DFT results

YBr3 (yttrium tribromide) (space group R-3, #148), 2D sheet, 1 layer thick | HSE06+D3(BJ) | CBM depth below vacuum: 3.0 eV
TiCrC (space group R3m, #160) | MACE-MPA-0 (machine-learned potential) | average volume per atom: 11 Å^3/atom